DFT results

Compound & System & Functional & Remark & Energy of mixing from ZrSeTe and ZrSeS as such sheets [meV/atom] \\
\hline
Zr4Se4Te3S & sheet & DFT (PBEsol) & doubtful: the cell and its end members may not have kept one structure & 3.416 \\